Compound & Space group & Theory & Electron affinity χ from a semilocal functional [eV] & Depth of the valence band maximum below the vacuum level in semilocal DFT [eV] \\
\hline
monoclinic BaSrAl$_2$Ge$_2$N$_6$ (010) surface & Pc & DFT-r2SCAN & 0.83 & 4.19 \\